Simulation summary

When the (110) surface of BPC2 (P2221) (14.3 Å film) is calculated with RPBE, the ionization potential is 4.9 eV.

When the (010) surface of Si2N2O (Cmc21) (11.1 Å film) is calculated with HSE06@PBE, the ionization potential is 7.5 eV.

We ran PW91 on a (0 1 0)-oriented surface of In2Ga2PAs3 (Cm) (10.3 Å film) and found that its ionization potential is 4.9 eV.

We ran PBE+D3(BJ) on a 2D slab of ZrSe3 (P2_1/m) (1 layer) and found that its ionization potential is 5.2 eV.

When a (1 0 0)-oriented surface of tetragonal YOCl (9.8 Å film) is calculated with GGA-PBEsol, the ionization potential is 6.0 eV.

When a (1 0 0)-oriented surface of BAlN2 (Pmn2_1) (12.7 Å film) is calculated with r2SCAN+rVV10, the ionization potential is 5.2 eV.

When the (11-20) surface of Si2CGe (P3m1) (6.8 Å film) is calculated with GGA-PBEsol, the ionization potential is 4.5 eV.

We ran GGA-PBEsol on a (1 0 0)-oriented surface of tetragonal ZrO2 (9.0 Å film) and found that its ionization potential is 5.2 eV.